| compound | symmetry | case | theory | remark | result | expt. |
|---|---|---|---|---|---|---|
| orthorhombic Sr2HfS4 | Pbam, orthorhombic | - | r2SCAN | - | average electron effective mass 0.59 m₀ | - |
| tetragonal Li3BiS4 | I-42m, tetragonal | - | HSE06 | - | theoretical E_g (direct) 2.188 eV; directionally averaged hole effective mass (harmonic mean) 0.669 m₀ | - |
| InGa2Al2As5 | Imm2 | - | PBEsol | - | theoretical E_g (direct) 0.739 eV | - |
| tetragonal Mg3Pt2In | P4/mmm, tetragonal | - | r2SCAN | - | ρ_calc 9.008 g/cm3; average nearest-neighbour interatomic distance 2.765 Å; cell parameter a 3.019 Å; unit-cell parameter c 11.69 Å; mean bond length between the Pt site and its 14 nearest neighbours 2.962 Å | - |
| tetragonal PtCuAgZn | P4mm, tetragonal | - | PBEsol | - | formation energy -0.16 eV atom⁻¹ | - |
| monoclinic Rb2H2Te | C2/c, monoclinic | +1.6% biaxial strain in the (100) plane | r2SCAN | without LO-TO splitting | ω_max(Γ) 4291 1/cm | - |
| tetragonal CaCdF4 | P4/mmm, tetragonal | - | DD-RSH-CAM | - | theoretical VBM–CBM gap 9.82 eV | - |
| monoclinic Zr2TiSSe5 | Cm, monoclinic | at 0.5 GPa | r2SCAN+D3(BJ) | - | distance from sulfur to the furthest atom in its first coordination sphere 2.542 Å; volume change -1.527 % | - |
| orthorhombic Cd2HgZnTe3S | Pmm2, orthorhombic | - | r2SCAN+D3(BJ)+SOC | - | average electron effective mass 0.07 m₀ | - |
| cubic Ra2ScBiO6 | Fm-3m, cubic | - | r2SCAN | doubtful | directionally averaged hole effective mass (harmonic mean) 1.281 m₀ | - |
| cubic FeCu4In | F-43m, cubic | - | GAM | not the ground state | near-Fermi-level density of states (DOS, window half-width ≈ 0.2 eV) 1.125 states/eV per atom; degree of spin polarisation around E_F -61.51 %; maximum local spin moment 3.236 Bohr magnetons | - |
| B1 AlN | - | -0.5% biaxial strain in the (111) plane | r2SCANh | - | theoretical VBM–CBM gap 6.32 eV | unstrained AlN (wurtzite, P63mc): band gap = 6.23 eV |
| rhombohedral TeSe2 | R-3m, rhombohedral | - | rev-vdW-DF2 | - | atomic volume 28.1 Å^3/atom | - |
| La2S3 | R-3 | on the lattice of Lu2S3 | PBEsol | without LO-TO splitting | ω_max(Γ) 409 1/cm | - |
| Mo2N | P-31m | - | r2SCAN | - | ab-plane electron-phonon resistivity at 300 K 54.04 uOhm cm; e-ph resistivity at 300 K (I ∥ c) 61.36 uOhm cm; electron-phonon interaction constant lambda 1.116; average distance an electron travels between collisions at 300 K 2.056 nm | - |
| monoclinic RbCsI2O6 | Pm, monoclinic | - | PBEsol | - | atomic volume 18.8 Å^3/atom | - |